First-principles data

Au3La2Ca (No. 65) was studied in r²SCAN, where its electronic density of states at the Fermi level N(E_F) equals 0.73 per eV per atom. Within r²SCAN, Ga3CuSc4 (No. 25) is found to have an electronic density of states at the Fermi level N(E_F) of 0.65 per eV per atom. Within r²SCAN, ordered LaPd3Sb0.5P0.5 (No. 59) is found to have an electronic density of states at the Fermi level N(E_F) of 0.38 per eV per atom. Within r²SCAN, Cu4PtPd (No. 63) is found to have an electronic density of states at the Fermi level N(E_F) of 0.30 per eV per atom. Within r²SCAN+rVV10, Bi8Zn3Ba4 (No. 115) is found to have an electronic density of states at the Fermi level N(E_F) of 0.45 per eV per atom. Within r²SCAN, Ag4HfSc5 (No. 123) is found to have an electronic density of states at the Fermi level N(E_F) of 0.78 per eV per atom. Within r²SCAN, Sc2Ag3GeSe6 (No. 12) is found to have an electronic density of states at the Fermi level N(E_F) of 0.21 per eV per atom. Th2NbB6C3 (P6/mmm) was studied in r²SCAN, where its electronic density of states at the Fermi level N(E_F) equals 0.23 per eV per atom.